## Sc3Ni4Si4 (Immm)
DFT-PBE results
formation energy: -0.85 eV/atom

## tetragonal Cr6ZnGeC2 (P4/mmm, no. 123)
revPBE results
remark: doubtful: it includes the strain energy of another functional's geometry
formation energy: 0.13 eV/atom

## rutile-type zirconium(IV) oxide
RPBE results
remark: doubtful: it includes the strain energy of another functional's geometry
formation energy: -3.17 eV/atom
measured: ZrO2 (phase not stated): formation enthalpy -1098.2 kJ/mol

## GaB3N2As2 (Pmm2)
PET-OMat-S (machine-learned potential) results
remark: doubtful: it includes the strain energy of another functional's geometry
formation energy: 0.17 eV/atom

## tetragonal SrBaZr2O6 (P4/mmm, no. 123)
DFT-PBEsol results
remark: doubtful: it includes the strain energy of another functional's geometry
formation energy: -3.35 eV/atom

## tetragonal lead(II) zirconate (P4mm, no. 99)
DFT-PBE results
formation energy: -2.48 eV/atom

## tetragonal Mn2NiGaN (P4/mmm, no. 123)
vdW-DF-cx results
formation energy: -0.36 eV/atom

## InScN2 (P3m1)
DFT (LDA) results
formation energy: -1.06 eV/atom

## orthorhombic Mn3Co2IrGe6 (Cmmm, no. 65)
AM05 results
remark: doubtful: it includes the strain energy of another functional's geometry
formation energy: -0.20 eV/atom

## rhombohedral Ga5NP2As2 (R3m, no. 160)
PET-MAD-S 1.6 (machine-learned potential) results
formation energy: -0.33 eV/atom

## tetragonal Ba2HfTe4 (I4/mmm, no. 139)
DFT-PBE results
remark: doubtful: it includes the strain energy of another functional's geometry
formation energy: -1.26 eV/atom

## Sb2FeGaO6 (R3)
DFT-PBEsol results
formation energy: -1.42 eV/atom

## rhombohedral In3Al4P3As4 (R3m, no. 160)
DFT-PBEsol results
formation energy: -0.34 eV/atom

## tetragonal Lu6ZnPbC2 (P4/mmm, no. 123)
revPBE results
remark: doubtful: it includes the strain energy of another functional's geometry
formation energy: -0.45 eV/atom

## rhombohedral Ba2BiTaO6
r2SCAN+D3(BJ)-ATM results
formation energy: -2.81 eV/atom

## orthorhombic FePtNi2 (Cmmm, no. 65)
RPBE results
remark: doubtful: it includes the strain energy of another functional's geometry
formation energy: -0.08 eV/atom

## trigonal Si6C5Ge (P3m1, no. 156)
r2SCAN+rVV10 results
formation energy: -0.10 eV/atom

## orthorhombic Ti2NbN3 (Pmmm, no. 47)
rev-vdW-DF2 results
formation energy: -1.75 eV/atom

## hexagonal AgLiSO4 (P63, no. 173)
DFT-PBE results
formation energy: -1.35 eV/atom

## hexagonal Na2NI (P-6m2, no. 187)
DFT-PBEsol results
formation energy: -0.62 eV/atom

## In2GaAlS6 (Cm)
DFT-PBE results
remark: doubtful: it includes the strain energy of another functional's geometry
formation energy: -0.67 eV/atom

## rhombohedral Zr3Si3N8 (R-3m, no. 166)
PET-MAD-S 1.6+D3(BJ) (machine-learned potential) results
formation energy: -1.21 eV/atom

## rhombohedral ordered Sr0.75Ca0.25Si2 (R32, no. 155)
DFT-PBEsol results
formation energy: -0.45 eV/atom

## cubic ordered Hf0.75Zr0.25O2 (Pm-3m, no. 221)
DFT-PBEsol results
formation energy: -3.56 eV/atom